crystal, space group, system, theory, remark, result
bare Ru(0001), -, "Cl atom (bonded to 3 Ru of the surface; one of 2 alike) of the adsorbed product of the step SiH2Cl* → SiH2* + Cl* (earlier: SiH2Cl2 dissociates at its bond to Cl), coverage 0.99 per nm²", PBEsol ΔSCF on r2SCAN+rVV10 geometries, "its lab check passed, but had no case like this; two H had left the Si atom beforehand, which the equation doesn't show; the product may have lower forms", "core-level Cl 2p3/2 binding energy (from the Fermi level, calibrated to one measured line) 198.88 eV"
"aqueous conversion of [Co(CO3)(H2O)4] (octahedral, quartet, ligand bound by 2 O) to [Co(CO3)(H2O)5] (octahedral, quartet, ligand bound by 1 O)", -, "balanced by liquid water; ligand, in any protonation state: carbonate", ωB97M-V/SMD//B3LYP-D4 with 12 explicit outer waters and a learned potential's vibrations, not checked against measurements; unsure by about 10 kJ/mol, standard Gibbs energy change at 25 °C 15.0 kJ/mol
monoclinic zirconium(IV) oxide, "P2_1/c, monoclinic", "Li incorporated on the Zr sublattice (Li_Zr), minimum-energy configuration at every charge state", hybrid DFT (HSE06), not checked against measurements, "change in formation energy at a hydrostatic volume change of -1.5% (charge -3, Fermi level at the valence band top) 103 meV; change in formation energy at a hydrostatic volume change of +1.5% (charge -3, Fermi level at the valence band top) -68 meV; change in formation energy at -2% biaxial strain in the (001) plane (charge -3, Fermi level at the valence band top) 426 meV; change in formation energy at +2% biaxial strain in the (001) plane (charge -3, Fermi level at the valence band top) -341 meV; change in formation energy at -1% strain under uniaxial stress along [100] (charge -3, Fermi level at the valence band top) 133 meV; change in formation energy at +1% strain under uniaxial stress along [100] (charge -3, Fermi level at the valence band top) -133 meV"
"Al cluster of 5 atoms on the hydroxylated α-Al2O3(0001) surface, with 15.3 bridging OH per nm²", -, "lowest total energy among the structures sampled, no cluster-surface reaction", rev-vdW-DF2, the same calculation in r2SCAN+rVV10 missed its lab check; rests on an intact structure that is metastable against reacting with the surface, binding energy per atom against isolated adatoms (positive if bound) 1.05 eV; energy per atom relative to the bulk metal 1.07 eV; binding energy per atom against free atoms (positive if bound) 2.28 eV; energy to split into adsorbed clusters of 3 and 2 atoms 2.55 eV